{"compound": "CsCl-type TiRu", "system": "at a pressure of 6 GPa", "method": "GGA-PBE", "electronic DOS in a window of about ±0.2 eV centered on the Fermi energy [states/eV per atom]": 0.266, "average electron speed at the Fermi level [10⁵ m/s]": 6.773}
{"compound": "ordered GeS0.5Se0.5", "space_group": "P1", "method": "DFT-LDA", "CBM effective mass [m_0]": 0.20}
{"compound": "Cd3Al", "space_group": "P4/mmm", "system": "on the lattice of Ga3Al", "method": "DFT-LDA", "remark": "without LO-TO splitting", "top zone-centre optical mode [1/cm]": 281}
{"compound": "NiZnSn2", "space_group": "P-3m1", "system": "-1% biaxial strain in the (0001) plane", "method": "SevenNet-l3i5 (machine-learned potential)", "lowest optical phonon frequency at Γ (imaginary shown as negative) [1/cm]": 95.31}